PdNiTe (010) in Pnma, orthorhombic (thickness t = 5.6 Å) was studied in r2SCAN+rVV10, where its calculated electronic band gap equals 0.0 eV.

Y3Co2Sn3 (010) in C2/m, monoclinic (thickness t = 8.6 Å) was studied in DFT (r2SCAN), where its calculated electronic band gap equals 0.0 eV.

Sr5O4 (100) in I4/m, tetragonal (thickness t = 8.2 Å) was studied in hybrid DFT (HSE06) (remark: doubtful: so small a gap may close between the k-points), where its calculated electronic band gap equals 0.0 eV.

The (10-10) surface of Zr2NiP2 in P63/mmc (9.7 Å film) was studied in DFT (PBEsol), where its calculated electronic band gap equals 0.0 eV.